PBEsol+DMFT run on In5Co4Fe (P4/mmm), +1.6% axial strain along [110] at fixed cross-section finished: largest local d moment surviving at long times in the paramagnet = 1.857 μB, highest instantaneous on-site magnetic moment of the d electrons = 2.307 μB
PBEsol+DMFT run on HfNbSTe3 (P3m1) finished: largest local d moment surviving at long times in the paramagnet = 0.374 μB, highest instantaneous on-site magnetic moment of the d electrons = 1.764 μB, m*/m_band = 1.202
PBEsol+DMFT run on W8Co (I4/mmm), on the lattice of V8Co finished: largest local d moment surviving at long times in the paramagnet = 0.501 μB, highest instantaneous on-site magnetic moment of the d electrons = 1.495 μB, m*/m_band = 1.270
PBEsol+DMFT run on SnAuCo2 (P4/mmm), ε_biax = +1% in the (100) plane finished: largest local d moment surviving at long times in the paramagnet = 0.626 μB, highest instantaneous on-site magnetic moment of the d electrons = 1.500 μB, m*/m_band = 2.082